First-principles data

crystal & symmetry & theory & shear modulus G [GPa] & Young's modulus (Y) [GPa] & experimental value \\
\hline
cubic WMo3 & #225 & DFT (r2SCAN) & 136 & 352 & - \\
hexagonal WBeB & #187 & DFT (r2SCAN) & 224.6 & 534 & - \\
orthorhombic Ti3Mo2Mn4Al3C6 & #63 & DFT (r2SCAN) & 127 & 301 & - \\
monoclinic ScZr3Fe3RuSn4 & #6 & DFT (r2SCAN) & 47 & 123 & - \\
hexagonal Li2MgTi3Sb2Te3 & #186 & DFT (r2SCAN) & 29 & 74 & - \\
Ti3MnFe4Co4AlSi3 & R3m & DFT (r2SCAN) & 138 & 344 & - \\
orthorhombic Ca4Cu3TiO9 & #46 & r²SCAN+U & 60 & 154 & - \\
orthorhombic TaRhCu & #62 & DFT (r2SCAN) & 74 & 201 & - \\
monoclinic FeO & #15 & r²SCAN+U & 62 & 165 & FeO (cubic, Fm-3m): shear modulus 46.8 GPa (single crystal, isotropic average from single-crystal constants, nonstoichiometric wüstite, zero-pressure value of linear fit, GHz ultrasonic interferometry) \\
tetragonal CdIn2SnSb4 & #121 & r²SCAN+rVV10 & 21 & 55 & - \\
δ-TiN & - & DFT (r2SCAN) & 202.3 & 495 & shear modulus 173 GPa (Brillouin scattering), Young's modulus 450 GPa (298 K) \\
triclinic LiMg8Zn4Ta7N20 & #1 & DFT (r2SCAN) & 51 & 134 & - \\
hexagonal Sr2HfVC2N2 & #194 & DFT (r2SCAN) & 105 & 256 & - \\
orthorhombic V2CoRu3GeAs & #25 & DFT (PBEsol) & 77 & 208 & - \\
Li2InAlGe2 & P-4m2 & DFT (r2SCAN) & 48.9 & 114 & - \\
triclinic Th2ReOs7B8 & #1 & DFT (r2SCAN) & 126 & 330 & - \\